Computed values

r²SCAN predicts that tetragonal ZrHf3Ge4Sb4 in No. 107 has a frequency of the lowest Γ-point optical mode (negative values denote imaginary frequencies) of 87.63 cm⁻¹.
r²SCAN gives monoclinic Au2K2RbCsSb2 in No. 6 (under biaxial strain of -0.5% in the (001) plane) a frequency of the lowest Γ-point optical mode (negative values denote imaginary frequencies) of 33.23 cm⁻¹, an ε_∞ (isotropic average) of 6.577 and a n_avg (long-wavelength limit, mean over directions) of 2.565.
GFN1-xTB (tight binding) predicts that B4P3Sb in P3m1 has a frequency of the lowest Γ-point optical mode (negative values denote imaginary frequencies) of 88.86 cm⁻¹.
MACE-MPA-0 (machine-learned potential) predicts that cubic MoVTa2 in No. 225 has a frequency of the lowest Γ-point optical mode (negative values denote imaginary frequencies) of 140.1 cm⁻¹.
r²SCAN predicts that orthorhombic NiCuAg8 in No. 65 (under biaxial strain of -3% in the (001) plane) has a frequency of the lowest Γ-point optical mode (negative values denote imaginary frequencies) of 66.76 cm⁻¹.
PBEsol gives AuReO4 in I-4 a frequency of the lowest Γ-point optical mode (negative values denote imaginary frequencies) of -65.38 cm⁻¹, an ε_∞ (isotropic average) of 4.796 and a n_avg (long-wavelength limit, mean over directions) of 2.190.
r2SCAN+D3(BJ) gives 1T-NbSe2 (uniaxial strain ε = +1.5% along [1-100]) a frequency of the lowest Γ-point optical mode (negative values denote imaginary frequencies) of 152.8 cm⁻¹.
r²SCAN predicts that tetragonal Fe2Sr2OS2Cl2 in No. 139 (uniaxial strain ε = -1% along [001]) has a frequency of the lowest Γ-point optical mode (negative values denote imaginary frequencies) of 61.91 cm⁻¹.
PBEsol gives tetragonal TiGeO4 in No. 119 a frequency of the lowest Γ-point optical mode (negative values denote imaginary frequencies) of 187.0 cm⁻¹, a direction-averaged lattice contribution to the thermal conductivity at room temperature of 19.46 W/(m K), a phonon thermal conductivity perpendicular to the c-axis at room temperature of 21.75 W/(m K), a lattice contribution to the c-axis thermal conductivity at room temperature of 14.89 W/(m K) and a mean κ_lat of the monoisotopic crystal at room temperature of 19.77 W/(m K).
HSE06 predicts that MgScPtRh in F-43m has a frequency of the lowest Γ-point optical mode (negative values denote imaginary frequencies) of 138.9 cm⁻¹.
MACE-MPA-0 (machine-learned potential) predicts that cubic TaAlBa2O6 in No. 225 has a frequency of the lowest Γ-point optical mode (negative values denote imaginary frequencies) of 132.9 cm⁻¹.
r²SCAN gives trigonal AlSiP in No. 156 (under biaxial strain of -1.5% in the (0001) plane) a frequency of the lowest Γ-point optical mode (negative values denote imaginary frequencies) of 99.06 cm⁻¹, a direction-averaged lattice contribution to the thermal conductivity at room temperature of 94.39 W/(m K), a phonon thermal conductivity perpendicular to the c-axis at room temperature of 97.94 W/(m K), a lattice contribution to the c-axis thermal conductivity at room temperature of 87.30 W/(m K) and a mean κ_lat of the monoisotopic crystal at room temperature of 95.76 W/(m K).
rVV10 gives monoclinic SnIrSe4 in No. 12 (under biaxial strain of -1.6% in the (100) plane) a frequency of the lowest Γ-point optical mode (negative values denote imaginary frequencies) of 56.19 cm⁻¹.
HSE06 predicts that tetragonal NiFe2Hf3 in No. 123 (uniaxial strain ε = +3% along [100]) has a frequency of the lowest Γ-point optical mode (negative values denote imaginary frequencies) of 72.59 cm⁻¹.
HSE06 gives orthorhombic Al5NbTi2 in No. 47 a frequency of the lowest Γ-point optical mode (negative values denote imaginary frequencies) of 164.5 cm⁻¹.
r²SCAN gives SrTiO3 in R-3 (-1.5% biaxial strain in the (10-10) plane) a frequency of the lowest Γ-point optical mode (negative values denote imaginary frequencies) of 140.5 cm⁻¹, an ε_∞ (isotropic average) of 4.323 and a n_avg (long-wavelength limit, mean over directions) of 2.079. Experimentally, unstrained SrTiO3 (Pm-3m) has an electronic permittivity of 6.1 (from refractive index squared). Experimentally, unstrained SrTiO3 (cubic, Pm-3m) has a refractive index of 2.41 (mean index).
PET-OMat-S (machine-learned potential) predicts that AlB2-type ScB2 (under biaxial strain of -1.6% in the (0001) plane) has a frequency of the lowest Γ-point optical mode (negative values denote imaginary frequencies) of 412.8 cm⁻¹.
PBEsol predicts that orthorhombic GaSc4As5 in No. 44 has a frequency of the lowest Γ-point optical mode (negative values denote imaginary frequencies) of 22.44 cm⁻¹.
B3LYP predicts that FrCsPb2F6 in Fm-3m (-2.4% biaxial strain in the (111) plane, other dimensions held) has a frequency of the lowest Γ-point optical mode (negative values denote imaginary frequencies) of -68.92 cm⁻¹.
GFN1-xTB (tight binding) gives ZrPt8 in I4/mmm a frequency of the lowest Γ-point optical mode (negative values denote imaginary frequencies) of 70.03 cm⁻¹.
MACE-MPA-0+D3(BJ) (machine-learned potential) predicts that rhombohedral ordered MgSe0.4Te0.6 in No. 160 has a frequency of the lowest Γ-point optical mode (negative values denote imaginary frequencies) of 25.33 cm⁻¹.
BEEF-vdW predicts that Zr3GeO8 in Pmmm has a frequency of the lowest Γ-point optical mode (negative values denote imaginary frequencies) of 69.29 cm⁻¹.
SevenNet-0 (machine-learned potential) predicts that Hf4Si3Ge in Pm (on the lattice of Pt4Si3Ge) has a frequency of the lowest Γ-point optical mode (negative values denote imaginary frequencies) of 51.64 cm⁻¹.
r²SCAN predicts that hexagonal AuFeSr2P2 in No. 187 (remark: not the ground state; doubtful) has a frequency of the lowest Γ-point optical mode (negative values denote imaginary frequencies) of 73.10 cm⁻¹.
r²SCAN gives V2MoCr in F-43m (+1.5% biaxial strain in the (001) plane) a frequency of the lowest Γ-point optical mode (negative values denote imaginary frequencies) of 236.7 cm⁻¹.
PBEsol predicts that L12 Ni3Au has a frequency of the lowest Γ-point optical mode (negative values denote imaginary frequencies) of 142.1 cm⁻¹.
SevenNet-l3i5 (machine-learned potential) gives Sn3TaC in Pm-3m a frequency of the lowest Γ-point optical mode (negative values denote imaginary frequencies) of -96.59 cm⁻¹.
r²SCAN gives tetragonal AlAuS2 in No. 122 a frequency of the lowest Γ-point optical mode (negative values denote imaginary frequencies) of -50.44 cm⁻¹.
r2SCAN+rVV10 gives trigonal TiMo2S3Se3 in No. 156 a frequency of the lowest Γ-point optical mode (negative values denote imaginary frequencies) of 26.92 cm⁻¹.
PBEsol gives B19 WIr in Pmma (-0.75% biaxial strain in the (010) plane) a frequency of the lowest Γ-point optical mode (negative values denote imaginary frequencies) of 104.2 cm⁻¹.
r²SCAN gives tetragonal TlCd2AgSe4 in No. 121 a frequency of the lowest Γ-point optical mode (negative values denote imaginary frequencies) of 32.79 cm⁻¹, a direction-averaged lattice contribution to the thermal conductivity at room temperature of 2.209 W/(m K), a phonon thermal conductivity perpendicular to the c-axis at room temperature of 2.157 W/(m K), a lattice contribution to the c-axis thermal conductivity at room temperature of 2.313 W/(m K) and a mean κ_lat of the monoisotopic crystal at room temperature of 2.220 W/(m K).
PBEsol predicts that wurtzite-stannite Cu2MgSiSe4 has a frequency of the lowest Γ-point optical mode (negative values denote imaginary frequencies) of 41.06 cm⁻¹.